First-principles data

Task: estimate the DFT (LDA) result for hexagonal titanium cobalt germanide TiCoGe (P6̄2m, #189) (-3.6% uniaxial strain along [11-20]).
Answer: DOS near E_F (about ±0.2 eV) 0.809 states/eV per atom and largest local magnetic moment (spin contribution) 0.002 μB

Q: What does DFT (r2SCAN) give for tetragonal Mg-Pd-Al compound Mg₅PdAl (P4/mmm, #123)?
A: The DOS near E_F (about ±0.2 eV) is 0.316 states/eV per atom.

Task: estimate the DFT (r2SCAN) result for monoclinic gallium silver telluride GaAgTe₄ (P2/m, #10) (at 1 GPa).
Answer: DOS near E_F (about ±0.2 eV) 0.383 states/eV per atom

Q: What does hybrid DFT (HSE06) give for monoclinic Au-Pd-In compound Au₂Pd₂In (C2/m, #12) (on the lattice of Au2Cu2In)?
A: The DOS near E_F (about ±0.2 eV) is 0.270 states/eV per atom.

Task: estimate the r2SCAN+SOC result for rhombohedral InGa₄P₂Sb₃ (R3m, #160) (at 4 GPa).
Answer: DOS near E_F (about ±0.2 eV) 0.015 states/eV per atom

Q: What does hybrid DFT (HSE06) give for rhombohedral V-Mo compound V₆Mo (R3̄, #148)?
A: The DOS near E_F (about ±0.2 eV) is 1.031 states/eV per atom.

Q: What does MS-B86bl give for tetragonal Y-Fe-Ru-Ni compound Y₄FeRuNi₂ (I4/mmm, #139) (-0.75% biaxial strain in the (110) plane)?
A: The DOS near E_F (about ±0.2 eV) is 0.399 states/eV per atom.

Task: estimate the r2SCAN-L result for tetragonal Ni-Al compound Ni₂Al (I4/mcm, #140) (at 8 GPa).
Answer: DOS near E_F (about ±0.2 eV) 0.599 states/eV per atom

Task: estimate the TPSS result for orthorhombic Ta-Pt compound TaPt₂ (Immm, #71) (+3.6% shear strain between [100] and [010]).
Answer: DOS near E_F (about ±0.2 eV) 0.523 states/eV per atom and mean Fermi velocity ⟨v_F⟩ 6.063 10⁵ m/s

Task: estimate the DFT (r2SCAN) result for orthorhombic Mg-Ag-Zn compound Mg₃Ag₂Zn (Cmmm, #65).
Answer: DOS near E_F (about ±0.2 eV) 0.259 states/eV per atom, direction-averaged Drude plasma frequency 7.846 eV and orientation-averaged ρλ product 10.30 10⁻¹⁶ Ω m²

Task: estimate the vdW-DF3-opt2 result for tetragonal Cd-In compound CdIn₅ (P4/mmm, #123).
Answer: DOS near E_F (about ±0.2 eV) 0.475 states/eV per atom

Task: estimate the DFT (r2SCAN) result for tetragonal Ir-Cu-Pt compound IrCuPt₄ (I422, #97).
Answer: DOS near E_F (about ±0.2 eV) 1.123 states/eV per atom, direction-averaged Drude plasma frequency 3.534 eV, intraband plasma energy for polarisation parallel to the basal plane 2.858 eV, unscreened plasma frequency along c 4.597 eV, orientation-averaged ρλ product 12.57 10⁻¹⁶ Ω m² and product of resistivity and electron mean free path in the ab plane 17.82 10⁻¹⁶ Ω m²

Task: estimate the WC+SOC result for tetragonal Sc-Pt-Ag compound ScPt₂Ag (P4/mmm, #123) (remark: doubtful).
Answer: DOS near E_F (about ±0.2 eV) 0.325 states/eV per atom and mean Fermi velocity ⟨v_F⟩ 3.673 10⁵ m/s

Q: What does DFT (PBEsol) give for orthorhombic In₂S₂Te (Immm, #71) (on the lattice of Lu2S2Te)?
A: The DOS near E_F (about ±0.2 eV) is 0.231 states/eV per atom.

Q: What does DFT (LDA) give for monoclinic Au-Ag-Sn compound Au₂AgSn (Pm, #6) (on the lattice of Au2InSn)?
A: The DOS near E_F (about ±0.2 eV) is 0.373 states/eV per atom and the mean Fermi velocity ⟨v_F⟩ is 8.763 10⁵ m/s.

Task: estimate the r2SCAN+SOC result for tetragonal Zr-Ti-Zn compound Zr₄TiZn (P4/mmm, #123).
Answer: DOS near E_F (about ±0.2 eV) 1.225 states/eV per atom

Q: What does AM05 give for tetragonal calcium ruthenium nickel germanide Ca₂RuNiGe₂ (P4̄m2, #115)?
A: The DOS near E_F (about ±0.2 eV) is 0.611 states/eV per atom.

Q: What does DFT (r2SCAN) give for tetragonal Ca-La-Y compound Ca₂LaY (P4mm, #99)?
A: The DOS near E_F (about ±0.2 eV) is 1.366 states/eV per atom, the mean Fermi velocity ⟨v_F⟩ is 1.694 10⁵ m/s, the direction-averaged Drude plasma frequency is 1.987 eV, the intraband plasma energy for polarisation parallel to the basal plane is 1.990 eV, the unscreened plasma frequency along c is 1.981 eV and the orientation-averaged ρλ product is 26.10 10⁻¹⁶ Ω m².

Q: What does DFT (r2SCAN) give for trigonal Sn₂Si₃C₄Ge (P3m1, #156) (+0.5% uniaxial strain along [11-20])?
A: The DOS near E_F (about ±0.2 eV) is 0.089 states/eV per atom, the energy difference ΔE with respect to the unstrained lattice is 0.279 meV atom⁻¹ and the longitudinal stress in uniaxial tension (+) or compression (−) is 1.201 GPa.

Q: What does DFT (PBEsol) give for WPd3 (I4/mmm) (at 5 GPa)?
A: The DOS near E_F (about ±0.2 eV) is 0.638 states/eV per atom and the mean Fermi velocity ⟨v_F⟩ is 3.976 10⁵ m/s.

Q: What does LDA+SOC give for orthorhombic Hf₄CN₃ (Cmmm, #65)?
A: The DOS near E_F (about ±0.2 eV) is 0.272 states/eV per atom.

Task: estimate the optB88-vdW result for rhombohedral CaYSeS (R3m, #160).
Answer: DOS near E_F (about ±0.2 eV) 0.366 states/eV per atom and mean Fermi velocity ⟨v_F⟩ 5.934 10⁵ m/s

Q: What does WC give for trigonal magnesium tin sulfide MgSn₂S₃ (P3̄m1, #164)?
A: The DOS near E_F (about ±0.2 eV) is 0.037 states/eV per atom.

Q: What does r2SCAN-L give for MnP-type WP (Pnma) (+2% biaxial strain in the (010) plane, other dimensions held)?
A: The DOS near E_F (about ±0.2 eV) is 0.504 states/eV per atom, the energy difference ΔE with respect to the unstrained lattice is 19.04 meV atom⁻¹ and the mean in-plane stress σ_∥ (positive = tensile) is 10.00 GPa.